Crystal & Space group & Method & Result \\
\hline
Rb2Ag2TiSe4 (rubidium silver titanium selenide) & C222, orthorhombic & r2SCAN+rVV10 & mean Bader basin volume (Rb) 28.4 Å³; mean Bader basin volume (Ag) 23.0 Å³; mean Bader basin volume (Ti) 10.7 Å³; mean Bader basin volume (Se) 35.3 Å³ \\
Fe3Al (triiron aluminide) & Pm-3n, cubic & r2SCAN & states at the Fermi level per eV per atom of its element (Fe 3d) 0.51; states at the Fermi level per eV per atom of its element (Al 3p) 0.21 \\
Ag3Br2Cl3 & Cm, monoclinic & r2SCAN+rVV10 & mean Bader basin volume (Ag) 18.2 Å³; mean Bader basin volume (Br) 31.9 Å³; mean Bader basin volume (Cl) 27.4 Å³ \\
intermetallic Y2FeZn & P4/mmm, tetragonal & r2SCAN & density 5.65 g/cm³ \\